Computed values

DFT (PBEsol) predicts that CuH$_6$IrK$_2$ (P$\bar{3}$m1) ((0001) in-plane biaxial strain of +1%, no out-of-plane cell relaxation) has a total energy per atom referenced to zero strain of 0.279 meV/atom and an average of the two in-plane principal stresses (tension taken as positive) of 0.523 GPa.